compound; case; functional; remark; quadrupole coupling C_Q of ⁷¹Ga [MHz]
amorphous InGaZnO4 with a low mass density of 5.53 g cm⁻³; Ga atom (bonded to 4 O at 1.82 to 1.91 Å), sample 2, generated by quenching, no defect introduced; r2SCAN with semicore states; "such values missed their lab check; a learned potential made the glass"; -18.5